DFT results

When Te on O's site in monoclinic ZrO2 (space group P21/c) (charge +2, on the O site with 3 Zr at 2.05 to 2.16 Å, atom: Zr with 6 O at 2.03 to 2.29 Å and 1 Te at 2.63 Å, 2.5 Å from the defect) is calculated with DFT-r2SCAN, the Bader charge of Zr (ground state) is 2.47 e and the change in the Bader charge of Zr (from the perfect crystal) is -0.19 e.